Simulation summary

CoSi2 (Fm-3m), O trapped at a vacancy of Si; RPBE on rescaled r²SCAN geometries (remark: not checked against measurements); base-10 logarithm of the number of vacancies per host atom needed to bind half of the oxygen atoms at 100 °C: -6.2; base-10 logarithm of the number of vacancies per host atom needed to bind half of the oxygen atoms at 400 °C: -3.3; base-10 logarithm of the number of vacancies per host atom needed to bind half of the oxygen atoms at 800 °C: -1.9
interstitial H in amorphous In-Si-O with an In/Si atomic ratio of 5/1, 155-atom model no. 2; HSE06 + transition-state theory with r²SCAN prefactors (remark: a learned potential made the glass; the activation energy is too high, to judge by measurements on In-Ga-Zn oxides); lg(D / cm² s⁻¹) at 100 °C for q = +1: -18.5; lg(D / cm² s⁻¹) at 200 °C for q = +1: -14.9; lg(D / cm² s⁻¹) at 300 °C for q = +1: -12.5; lg(D / cm² s⁻¹) at 400 °C for q = +1: -10.9
zinc-blende Ge0.5Si0.5, Fe_Si, ordered configuration, -2 charge state, 4 unpaired spins, carrier scattering excluded, defect density 1e20 cm⁻³; HSE06 (partly with r²SCAN force constants) + T-matrix and Boltzmann transport (remark: the same calculation in r2SCAN missed its lab check on dopants that give free carriers; leaves out scattering by the defect's spin or reorientation; the real, disordered material conducts heat much less well); ⟨τ_ph-def⁻¹⟩ at 0.5 THz: 0.041 ns⁻¹; ⟨τ_ph-def⁻¹⟩ at 1 THz: 0.75 ns⁻¹; ⟨τ_ph-def⁻¹⟩ at 1.5 THz: 5.6 ns⁻¹; ⟨τ_ph-def⁻¹⟩ at 2 THz: 100 ns⁻¹; ⟨τ_ph-def⁻¹⟩ at 3 THz: 120 ns⁻¹; ⟨τ_ph-def⁻¹⟩ at 4 THz: 77 ns⁻¹
otherwise H-terminated Si(001)-(2×1), reaction GeCl3* + H* → GeCl2* + HCl(g) (elimination from an adsorbed fragment; the group's Cl leaves with the other site's H) at the two atoms of one dimer (Si-GeCl3 and Si-H), lateral cell size 2.36 nm²; rev-vdW-DF2//r²SCAN+rVV10 (remark: not checked against measurements); reaction energy to the separated products, at the best site found: 1.95 eV